{"compound": "wurtzite AlN", "space_group": "P63mc", "system": "Mg on Al's site next to S on N's site, charge +1, spin 1/2, about Cs symmetry, nucleus: N with 4 Al at 1.87 to 1.90 Å, 2.92 Å from the atom with the most spin, mean of 2 alike", "method": "HSE06 hybrid DFT", "isotropic ¹⁴N hyperfine coupling a [MHz]": 1.79, "axial ¹⁴N hyperfine coupling b (A∥ = a + 2b) [MHz]": 2.50, "quadrupole coupling eQVzz/h of ¹⁴N [MHz]": 0.14, "field-gradient asymmetry η": 0.20, "net spin on the atom (in its Voronoi cell) [electrons]": 0.043, "net s spin on the atom (in its PAW sphere) [electrons]": 0.002}
{"compound": "wurtzite gallium nitride", "space_group": "P6_3mc, No. 186", "system": "Be_{Ga}–As_{N} center, charge 0, spin 1/2, about Cs symmetry, nucleus: N with 1 Be at 1.73 Å and 3 Ga at 1.95 to 1.97 Å, 2.99 Å from the atom with the most spin, mean of 2 alike", "method": "HSE06 hybrid DFT", "isotropic ¹⁴N hyperfine coupling a [MHz]": 12.0, "axial ¹⁴N hyperfine coupling b (A∥ = a + 2b) [MHz]": 3.72, "quadrupole coupling eQVzz/h of ¹⁴N [MHz]": -0.91, "field-gradient asymmetry η": 0.64, "net spin on the atom (in its Voronoi cell) [electrons]": 0.072, "net s spin on the atom (in its PAW sphere) [electrons]": 0.005}
{"compound": "BN", "space_group": "F-43m", "system": "C on B's site next to O on N's site, charge -1, spin 1/2, about Cs symmetry, nucleus: N with 4 B at 1.54 to 1.59 Å, 2.42 Å from the atom with the most spin", "method": "r²SCAN on HSE06 geometries", "remark": "in a test radical the isotropic part was over 25% off the all-electron value", "isotropic ¹⁴N hyperfine coupling a [MHz]": 6.22, "axial ¹⁴N hyperfine coupling b (A∥ = a + 2b) [MHz]": 0.89}